crystal  space group  method  HSE06 overall share of valence-band-edge spins along a single axis [%]  HSE06 spin-splitting energy ΔE at the CBM [meV]  coefficient of the k-linear term in the conduction-band-edge spin splitting calculated with HSE06 [eV Å]  Rashba character of the spin texture around the conduction band minimum in HSE06 [%]  uniaxial spin fraction at the CB edge (HSE06) [%]  HSE06 overall share of conduction-band-edge spins along a single axis [%]
Cu2ZnGeTe3S  Cm  HSE06 with spin-orbit coupling  50  22  0.61  81  85  84
tetragonal AgMg2GaTe4  I-42m  HSE06 with spin-orbit coupling  50  0.000  0.05  0.00  50  50